compound  symmetry  functional  greater of the two carriers' density-of-states masses in HSE06 [mₑ]
MgZn3O4  Cm  DFT-HSE06  2.72